Calculated properties

DFT (LDA) gives Ba2S6SnTe (space group Pmn21) (remark: doubtful: it includes the strain energy of another functional's geometry) an energy of mixing from BaTeS3 and BaSnS3 in the Pnma structure of 21.21 meV/atom.